* Sc-Zn compound ScZn$_3$ (P6$_3$/mmc), (0001) surface plane, 8.6 Å film: DFT (PBEsol) average nearest-neighbour interatomic distance 2.682 Å, film thickness t from the outermost nuclear positions 6.566 Å, separation of the closest pair of atoms 2.613 Å
* VWSi4 (Cmmm), (010) surface, 15.6 Å film: DFT (PBEsol) average nearest-neighbour interatomic distance 2.533 Å, film thickness t from the outermost nuclear positions 14.10 Å, separation of the closest pair of atoms 2.486 Å
* GaScO$_3$ (gallium scandium oxide) (C2/m), (001) surface plane, 11.7 Å film: DFT (PBE) average nearest-neighbour interatomic distance 1.892 Å, film thickness t from the outermost nuclear positions 10.59 Å, separation of the closest pair of atoms 1.822 Å
* PbSe (lead selenide) (Cmcm), nanosheet, 4 layers: rev-vdW-DF2 average nearest-neighbour interatomic distance 2.834 Å, geometric thickness (center to center of the outermost atoms) 20.90 Å, average spacing between neighboring layers 6.019 Å